{"compound": "amorphous Ga-Zn-O with Ga:Zn = 1:1", "system": "O atom (bonded to 1 Ga and 2 Zn; 3.61 Å from the defect) at an O vacancy (charge +2; the missing O was bonded to 1 Ga and 3 Zn; nearest metals Ga at 2.2 Å, Zn at 2.7 Å, Zn at 2.8 Å, Zn at 2.8 Å and Zn at 3.1 Å)", "method": "r2SCAN meta-GGA", "remark": "not checked against measurements; a learned potential made the glass; includes a lasting rearrangement of the glass; without the cell's charged background, about 0.2 eV higher per unit of positive charge; with the core hole its sign may differ", "O 1s binding energy shift in the initial-state approximation, relative to the O mean in the pristine film [eV]": -0.49, "ΔEB(O 1s, initial state) with respect to the same site in the defect-free cell [eV]": -0.41}
{"compound": "amorphous InGaZnO₄ cooled from the melt at 270 K/ps", "system": "Ga atom (bonded to 4 O; 2.97 Å from the defect) at interstitial H (charge +1; as a hydroxyl; nearest metals Zn at 2.3 Å, Zn at 2.5 Å, Ga at 2.7 Å, Ga at 3.0 Å and In at 3.0 Å)", "method": "r2SCAN meta-GGA", "remark": "not checked against measurements; a learned potential made the glass; without the cell's charged background, about 0.2 eV higher per unit of positive charge; with the core hole its sign may differ", "Ga 1s binding energy shift in the initial-state approximation, relative to the Ga mean in the pristine film [eV]": 0.02, "ΔEB(Ga 1s, initial state) with respect to the same site in the defect-free cell [eV]": 0.16}
{"compound": "Pmn21-HfO₂ (polar orthorhombic) as a freestanding (011) slab 5 cation layers thick", "system": "indexed on a 3.4 × 5.1 × 3.8 Å cell, at -1.5% biaxial strain, bare, faces named by its polarization as cut", "method": "r2SCAN+rVV10", "remark": "not checked against measurements; the film left that phase as it relaxed, and what it became depends on the search; the k-mesh can miss a band edge", "IP of the P+ surface [eV]": 7.01, "ionisation energy at the polarisation's negative face [eV]": 7.01, "Eea (positively polarised face) [eV]": 2.56, "electron affinity of the negative polar surface [eV]": 2.56, "theoretical VBM–CBM gap (counting any surface states) [eV]": 4.5}
{"compound": "perovskite SrHfO₃ with 1 Hf replaced by C in a supercell of 8 formula units", "system": "cell and ions fully relaxed at 0 GPa, P1", "method": "HSE06 on r2SCAN+rVV10 geometries", "remark": "not checked against measurements", "theoretical VBM–CBM gap [eV]": 5.9}
{"compound": "fluorine-assisted abstraction N₂H₄* + F* → NH₂NH* + HF* on Ir(211) precovered with 12.8 F per nm²", "system": "supercell area of 1.09 nm²", "method": "RPBE//rev-vdW-DF2", "remark": "the layer rearranges into a higher form than its reference, and a lower one may exist; an adsorbed state may be short-lived", "reverse barrier height, Eb,rev, from products at infinite separation on the surface [eV]": 0.96}
{"compound": "reaction Sc(cyclo[CCHCHCHCH])(Me-amd)(Cp)* → Sc(Me-amd)(Cp)* + cyclo[CCHCHCHCH]* on Sc/Si-terminated ScSi(010) (axes c < a < b)", "system": "Me-amd: N,N'-dimethylacetamidinate", "method": "harmonic transition-state theory on r2SCAN+rVV10//rev-vdW-DF2", "remark": "the same calculation in rev-vdW-DF2 missed its lab check on barriers; the saddle is mainly another motion than the bond's breaking", "log10 kb (s⁻¹ per site, unit coverages) at 300 °C": 9.7}
{"compound": "transition state for diffusion of H into the stepped Rh(211) surface", "system": "Γ_H = 15.5 nm⁻² (11 atoms per cell), only the most weakly bound adatom displaced, between the most stable site 0–2.15 Å deep and the most stable site 2.15–4.3 Å deep", "method": "rev-vdW-DF2", "ν⊥(H) (lower of two modes perpendicular to the path, fixed host) [cm^-1]": 1566, "larger of the two hydrogen normal-mode frequencies transverse to the reaction path with the host immobilized [cm^-1]": 1579}
{"compound": "α-cristobalite SiO₂(101) surface with 4.9 single silanol groups per nm²", "system": "band of the Si-O stretch of OH bonded to Hf and Si (one mode per cell) at the reacting site before the step O-Hf(NEtMe)(OH)2* + H2O → O-Hf(OH)3* + HNEtMe (earlier: Hf(NEtMe)4 binds at O-H and loses NEtMe as HNEtMe, then H2O replaces the grafted group's NEtMe with OH, releasing HNEtMe (twice)), 1.6 nm² surface cell", "method": "r2SCAN+rVV10", "⟨d⟩ of the stretching bonds [Å]": 1.662, "Cartesian interatomic force constant along the bond [eV/Å²]": 20.9}
{"compound": "TiSi₂", "space_group": "Cmcm", "system": "Si-site Mn (Mn_Si), lowest-energy inequivalent site", "method": "PBEsol on r2SCAN geometries", "remark": "not checked against measurements", "solution energy of Mn relative to bulk Mn and bulk Si [eV]": 0.87}
{"compound": "the gas-phase protolysis Ir(acac)(CO)2 + HBr → IrBr(CO)2 + Hacac", "system": "Hacac: acetylacetone (enol), acac: acetylacetonate", "method": "transition-state theory with Eckart tunneling on r2SCAN-D4//ωB97X-D3(BJ)", "remark": "the same calculation in ωB97M-V missed its lab check on rates", "log10 k_HPL at 100 °C (k in cm³/molecule/s)": -21.5, "log10 k_HPL at 200 °C (k in cm³/molecule/s)": -19.8, "log10 k_HPL at 300 °C (k in cm³/molecule/s)": -18.7, "log10 k_HPL at 400 °C (k in cm³/molecule/s)": -17.9}
{"compound": "H₃PO₄ attack on a SnF₃-OSn(OH)₃ cluster representing SnO₂ with Sn–O bond rupture in aqueous medium", "system": "explicit solvation by 3 further H2O, 1 mol dm⁻³ etchant, mechanism in which the metal first coordinates the new ligand", "method": "ωB97M-V/SMD//B3LYP-D4", "remark": "this method missed its lab check; no saddle was found, so a constrained structure stands in for it; includes the metal's uptake of water; the metal may hold too few waters; forms with a further bridge, which can be much lower, were left out", "G(TS1) − G(separated reactants) for Sn–O formation at 25 °C [kJ mol⁻¹]": -119.7, "ΔG(isolated reactants → transition state 2) for cleavage of the Sn–O bond at 25 °C [kJ mol⁻¹]": -114.1}
{"compound": "outward migration of B at the tetragonal MoSi₂(110) surface with mixed Mo/Si termination", "system": "initial state: most stable subsurface site down to 2.15 Å, final state: most stable surface site, 1.9 B atoms nm⁻²", "method": "RPBE on rescaled rev-vdW-DF2 geometries", "remark": "not checked against measurements; metastable, as a structure with a displaced host atom lies lower; the highest saddle may be that of a move along the surface; the saddle leads to a state with a displaced host atom", "overall electronic energy barrier (w/o ZPVE) [eV]": 0.15}
{"compound": "shorted Hf₀.₅Zr₀.₅O₂-based FeCAP (Pca21 phase, (111) orientation) with Pt(111) electrodes", "system": "6 cation planes thick, ordered alloy, fcc Pt strained to fit the film, abrupt single-domain model, polarization counted from cubic fluorite, with 1/2 O added and 1/2 H added for each outermost cation at its top interface, polarized away from the top interface", "method": "TASK on r2SCAN+rVV10 geometries", "remark": "the same calculation in HSE06 missed its lab check; an electrode reconstructed", "conduction-band offset from the electrode Fermi level (P away from the interface) [eV]": 3.48, "EC − EF at the interface that the polarisation points towards [eV]": 2.81, "hole injection barrier at the electrode from which the polarization points away [eV]": 1.83, "φBp at the interface where P points from the film into the electrode [eV]": 2.50}
{"compound": "B on Si's site with added H near the interface of nitrided SiO2 on 4H-SiC(11-20)", "system": "Δz = 1.9 Å into 4H-SiC from interface 1", "method": "HSE06 hybrid DFT", "remark": "one site in one model; not checked against measurements", "energy gain on capture of a free H atom (positive if bound) without change of the charge state +1 [eV]": 3.62, "energy gain on capture of a free H atom (positive if bound) without change of the charge state 0 [eV]": 4.12, "energy gain on capture of a free H atom (positive if bound) without change of the charge state -1 [eV]": 1.10, "E_bind relative to an isolated H atom (Fermi energy at the 4H-SiC VBM, positive for exothermic binding) [eV]": 3.92, "E_bind(H) (isolated-atom reference, exothermic positive, EF at midgap of 4H-SiC) [eV]": 3.22, "Eb vs. free H atom (EF = Ec of 4H-SiC, > 0 if bound) [eV]": 1.66}
{"compound": "TaCl₅ + PH₃ → Ta(PH₂)Cl₄ + HCl protolysis transition state in the gas phase", "system": "along the singlet reaction coordinate", "method": "ωB97X-D3(BJ)", "length of the breaking Ta–Cl bond [Å]": 2.71, "Ta-Cl Mayer bond order (breaking bond)": 0.47, "length of the breaking H–P bond [Å]": 1.83, "H-P Mayer bond order (breaking bond)": 0.33, "forming Ta–P bond length [Å]": 2.58, "Mayer bond order of the incipient Ta···P bond": 0.87}
{"compound": "reaction AlH3(N(CH3)3)* → AlH3* + N(CH3)3* on Al-terminated γ-TiAl(110) precovered with 8.8 CH3 per nm²", "system": "supercell area of 1.37 nm²", "method": "harmonic transition-state theory on rev-vdW-DF2", "remark": "this method missed its lab check on clean surfaces' barriers; the surface itself rearranges; the layer rearranges into a lower form than its reference; it may split as it lands; counts from the reactant's rearranged layer; the search may have missed a lower arrangement of the layer; may include a further rebuilding of the surface; the layer is metastable; only an estimate, as no saddle converged; may be too fast, as any rise to the separated fragments isn't counted", "log10 kf(200 °C) in s⁻¹": 7.8, "log10 kf(300 °C) in s⁻¹": 9.0, "log10 kf(400 °C) in s⁻¹": 9.8}
{"compound": "bare (110)-oriented tantalum surface", "system": "ordered monolayer of the alkyne C6H10 (R-C≡CH → RCC* + ½ H2, R = butyl), 4.35 × 10¹⁴ molecules/cm², 1 per cell", "method": "r2SCAN+rVV10 on rev-vdW-DF2 geometries", "remark": "not checked against measurements", "ΔE_rxn per molecule (vs uncoated surface + gas, negative if favourable) [eV]": -4.64, "Φ_bare [eV]": 5.01}
{"compound": "reaction Si₂H₆* → 2 SiH₃* on Si-terminated NbSi₂(10-12) precovered with 5.2 I per nm²", "system": "supercell area of 1.53 nm²", "method": "rev-vdW-DF2", "remark": "this method missed its lab check on clean surfaces' barriers; the layer rearranges into a higher form than its reference, and a lower one may exist; an adsorbed state may be short-lived; no saddle, and the path may rise further", "maximum energy along the proposed path relative to the separately adsorbed products [eV]": 2.56}
{"compound": "Si", "system": "Au substitutional neighboring a Bi substitutional (Au_Si–Bi_Si), charge +1, spin 3/2, about C3v symmetry, nucleus: Au with 3 Si at 2.41 Å and 1 Bi at 2.75 Å, part of the defect and with the most spin", "method": "HSE06 hybrid DFT", "remark": "the ground state is unsure", "spin-up minus spin-down electron count in the atom's Voronoi cell [electrons]": 0.465, "s-orbital spin population in the atom's PAW sphere [electrons]": 0.013, "integrated p spin density inside the atomic PAW sphere [electrons]": 0.202, "Nd↑ − Nd↓ in the atom's PAW sphere [electrons]": 0.100}
{"compound": "Si–O bond cleavage in water of the SiON model cluster Si(NH₂)(OH)₂–OSiH₃ by OH⁻ accompanied by N(CH₃)₄⁺", "system": "3 additional explicit water molecules, 1 M preassociated etchant, associative pathway", "method": "r2SCAN-D4/SMD//B3LYP-D4", "remark": "this method missed its lab check", "fourth transition-state free energy with respect to infinitely separated reactants (silicon–oxygen bond cleavage, 25 °C) [kJ mol⁻¹]": 21.0, "ΔG of the product complex vs. separated reactants (25 °C) [kJ mol⁻¹]": -25.5}
{"compound": "HfC", "space_group": "Fm-3m", "system": "under uniaxial tension along [111], all other stress components relaxed", "method": "DFT (PBEsol)", "remark": "past the first instability in r2SCAN", "true stress σ at a tensile strain of 32.5% [GPa]": 83.5, "true stress σ at a tensile strain of 35% [GPa]": 84.1, "true stress σ at a tensile strain of 37.5% [GPa]": 83.7, "true stress σ at a tensile strain of 40% [GPa]": 81.2}
{"compound": "zinc-blende ZnSe", "space_group": "F-43m", "system": "P on Se's site, net spin 1 μB at charge 0 and 0 μB at charge -1", "method": "HISS", "remark": "such values missed their lab check", "effective phonon energy at charge 0, 0/-1 configuration coordinate [meV]": 16, "energy released on relaxing charge state -1 from the equilibrium geometry of charge state 0 to its own [eV]": 0.64, "mean number of phonons emitted (Huang–Rhys factor) on relaxing in charge state -1 from the charge 0 geometry": 23, "effective phonon energy at charge -1, 0/-1 configuration coordinate [meV]": 27, "full width at half maximum of the emission band at 0 K for electron capture at charge 0 [eV]": 0.30}
{"compound": "amorphous Ga₂O₃", "system": "O atom (of a hydroxyl; neighbours Ga at 1.98 Å (which has 5 O), Ga at 2.01 Å (5 O); H at 0.970 Å; 0.97 Å from the defect) at interstitial H (charge -1; as a hydroxyl; nearest metals Ga at 2.4 Å, Ga at 2.5 Å, Ga at 2.8 Å, Ga at 3.0 Å and Ga at 3.0 Å)", "method": "r2SCAN meta-GGA", "remark": "such values missed their lab check; a learned potential made the glass; metals trap two of the electrons; includes a lasting rearrangement of the glass; the sign means little, as η is near 1", "C_Q(¹⁷O) [MHz]": 6.89, "η (EFG)": 0.87}
{"compound": "PtSSe/ZrS₂ van der Waals bilayer sliding from AbC AcB to AbC BaC stacking, upper PtSSe layer with Se facing ZrS₂, S facing vacuum and Pt in between", "system": "sites labeled bottom to top, uppercase for anions and lowercase for cations, strained to the same lattice parameter", "method": "optB86b-vdW", "remark": "not checked against measurements", "unit cell length a [Å]": 3.639, "change in the potential step ΔV = V(vacuum above) − V(vacuum below) [mV]": -119.6, "switchable out-of-plane polarization P_2D (half the absolute change in dipole per area) [pC/m]": 0.529}